formula, system, theory, remark, result
gas-phase reaction SnCl4(PMe3) → SnCl4 + PMe3, -, CCSD(T)//PBE0-D3(BJ), not checked against measurements, BDE at 298 K 76.3 kJ/mol
aqueous cleavage of the Si-O bond of Si(CH2Cl)(OH)2-OSiH3 (a cluster model of a low-k film or a silane's monolayer) by water (helped by H3PO4), "plus 3 explicit H2O, etchant conc. 1 M, proceeding associatively", ωB97M-V/SMD//B3LYP-D4, this method missed its lab check, "ΔE_elec of the reactant complex vs. separated reactants -51.5 kJ/mol; electronic energy of the first transition state (Si–O bond formation with hydrogen transfer) with respect to the isolated reactants 9.1 kJ/mol; adduct-intermediate electronic energy measured from the reactants at infinite separation 9.6 kJ/mol; relative electronic energy of transition state 2 (Si-O scission and H transfer, separated reactants as zero) 21.7 kJ/mol; ΔE_elec of the product complex vs. separated reactants -30.2 kJ/mol"
gaseous Ti(SH)3, name: tris(sulfanyl)titanium, r2SCAN-D4//ωB97X-D3(BJ), not checked against measurements, VIE 7.85 eV; AIE 7.53 eV; electron affinity at the fixed neutral geometry 1.24 eV; EA_ad 1.66 eV; VDE of the anion 2.00 eV
amorphous Ta2O5 with 4.7 OH/nm², "H2O adsorbed on a full inhibitor layer of aniline (bound by aniline + OH* → C6H6N* + H2O; 3.9 per nm²), surface cell area 1.27 nm², p = 10 Pa", transition-state theory on ωB97M-V//r2SCAN+rVV10, r2SCAN+rVV10 missed its lab check on layers' densities and losses; one patch of a glass that a learned potential made; the slab has a lower form, "log10 θeq of the intact molecule at 250 °C, neglecting reactions -4.1"
a free-standing (010) film of 7 cation layers cut from monoclinic (P21/c) ZrO2, bare, HSE06 on r2SCAN+rVV10 geometries, not checked against measurements; the k-mesh can miss a band edge, "EA (bulk band edge, mean of both faces) 3.60 eV"
gaseous SO(OH)⁺, "singlet, cation of: hydroxooxosulfur", ωB97X-D3(BJ), -, Hirshfeld partial charge on sulfur 0.81 e; Hirshfeld charge on the terminal O atom bonded to the central S -0.06 e; sum of Hirshfeld atomic charges over the OH ligand 0.25 e
bare Pt(111), "one impact of a neutral 6.8 eV Xe atom, incident at 45° from the normal, on a line that passes 1.71 Å from Pt at the top and 0.47 Å from Pt at the top, slab at 0 K", r2SCAN molecular dynamics, "one trajectory, not a mean", depth of the lowest point of the Xe trajectory below the topmost target atom (negative above it) -1.91 angstrom; closest-approach distance r_min of the projectile to any platinum atom 2.24 angstrom; energy of the most energetic Pt recoil in the target 0.92 eV
anosovite-type Ta3N5, "Cr-on-Ta substitution (Cr_{Ta}), 8f position, CN = 6 (N), average neighbour distance 2.09 Å", HSE06, this method missed its lab check, "maximum stable charge state, q_max 1 e; lowest thermodynamically stable charge state -2 e"
pristine Ru(0001), "C atom (bonded to 3 H and C; one of 2 alike) of intact adsorbed tricarbonyl(2,3-dimethylbutadiene)ruthenium, 0.99 nm⁻² coverage", r2SCAN on r2SCAN+rVV10 geometries, "at best metastable, as a reacted form is lower", ground-state partial charge on C from Bader analysis 0.00 e
amorphous InGaZnO_x (In/Ga/Zn molar ratio 1/1/2), "O atom (bonded to 2 Ga and 1 Zn at 1.81 to 1.91 Å), defect-free, melt-quenched sample 4", LAK on r2SCAN geometries, such values missed their lab check; a learned potential made the glass, ¹⁷O quadrupolar coupling constant C_Q 5.50 MHz
third transition state in the aqueous cleavage of the Si-Si bond of Si(SiH3)(CH3)(OH)-SiH3 (a cluster model of silicon with carbon) by F⁻, "3 further explicit waters, etchant at 1 mol/L, associative path; at this point: H transfer", ωB97M-V/SMD//B3LYP-D4, -, net atomic charge of the silicon centre from intrinsic atomic orbitals 1.44 e; leaving Si atom charge (IAO) -0.05 e
CH2CHCH2 adsorbed on Si-terminated IrSi(011) (axes b < a < c), -, optB88-vdW//rev-vdW-DF2, the same calculation in rev-vdW-DF2 missed its lab check, ΔEf [CH4(g)/H2(g) reference] 1.93 eV
Si dangling bond (backed by three C) with added SH near the interface of SiO2 on the polar faces of 4H-SiC, "0.8 Å inside 4H-SiC from interface 1, SiO2/4H-SiC on the (0001) Si face", TASK, one site in one model; shallow levels aren't counted; a lower structure may be missing; the passivant also bonds to other atoms, stable net charge throughout the forbidden gap of the 4H polytype of SiC 0.00 e
gas-phase dissociative ionization e⁻ + V(O)Me3 → VMe3 + O⁺ + 2 e⁻, -, ωB97M-V//ωB97X-D3(BJ), "not checked against measurements; unsure, as CCSD(T) disagrees", reaction threshold energy from thermochemistry at 0 K 20.05 eV
"Ge-doped layered hexagonal Al0.67Sc0.33N with charge-compensating cation vacancies (Ge on 18.8%, vacancies on 6.25% of cation sites), layers held flat", "zero stress, one Al20Sc16Ge9N48 special quasirandom structure (SQS)", r2SCAN+rVV10, -, average Bader charge of Al 2.51 e; average Bader charge of Sc 1.89 e; average Bader charge of Ge 2.09 e; average Bader charge of N -2.07 e
aqueous oxidation of the Si-C bond of Si(OH)3-CH3 (a cluster model of a low-k organosilicate) by HO2⁻, "explicit solvation by 3 extra waters, 1 molar etchant, oxidation in more than one elementary step", DLPNO-CCSD(T)/CBS//B3LYP-D4 plus ωB97M-V/SMD solvation, this method missed its lab check, largest free energy barrier at 25 °C measured from the reactants or any preceding minimum 106.4 kJ/mol; log10 of the per-bond transition state theory rate in s⁻¹ at 25 °C in 1 M etchant -5.8